Computed values

At the r2SCAN meta-GGA level, 2H-AuAlO2 (P63/mmc) shows a mh (∥ ab) of 0.72 m_0 and a m*h,∥c of 3.4 m_0.